According to r²SCAN, orthorhombic Ba2Au3Zn5 [Ibam] has a states at the Fermi level of 0.49 per eV per atom.